Calculated properties

| Crystal | Space group | Case | Theory | Remark | Result |
|---|---|---|---|---|---|
| ordered ScIn₀.₅Ga₀.₅O₃ | R3 | -0.75% isotropic strain within the (10-10) plane | GGA-PBE | - | length of lattice vector c 14.21 Å; mass per unit volume 5.275 g cm⁻³; mean nearest-neighbor separation 2.031 Å; distance from gallium to the closest atom in its first coordination shell 1.971 Å; maximum first-shell Ga–neighbour separation r_max 2.128 Å; perpendicular strain ε⊥ along the (10-10) normal 0.680 % |
| Pb₂SbVO₆ | Amm2 | +2.25% isotropic strain within the (100) plane | GGA-PBE | doubtful | length of lattice vector c 8.307 Å |
| ordered PbS₀.₂Te₀.₈ | I4/mmm | under uniaxial strain of -1.5% in the [100] direction | GGA-PBE | - | length of lattice vector c 32.25 Å; mass per unit volume 7.803 g cm⁻³; mean nearest-neighbor separation 3.148 Å; distance from sulfur to the closest atom in its first coordination shell 2.978 Å; maximum first-shell S–neighbour separation r_max 3.228 Å; average strain perpendicular to the loading direction 0.461 % |
| La₂Ru₃Pt₃B₄ | P6/mmm | -2% isotropic strain within the (10-10) plane | GGA-PBEsol | - | length of lattice vector c 5.762 Å; mass per unit volume 12.41 g cm⁻³; mean nearest-neighbor separation 2.276 Å; distance from lanthanum to the closest atom in its first coordination shell 2.797 Å; maximum first-shell La–neighbour separation r_max 3.382 Å; perpendicular strain ε⊥ along the (10-10) normal 2.150 % |